Simulation summary

Crystal, Space group, Case, Functional, Shortest H-Al distance [Å], Shortest H-Sc distance [Å], Distance of H from the nearest ideal Al site [Å], Length of H's hop [Å]
Al3Sc, "Pm-3m, cubic", "interstitial H (H_i) diffusion, at the top of the highest barrier on the 3D diffusion pathway, 2 Al and 1 Sc neighboring H", DFT-r2SCAN, 1.73, 1.94, 1.53, 1.37